First-principles data

r2SCAN+rVV10 run on orthorhombic HgBeTe₂ (mercury beryllium telluride) (space group Pna2₁, #33) finished: averaged Hg self-IFC = 68 N/m, averaged Be self-IFC = 96 N/m, averaged Te self-IFC = 124 N/m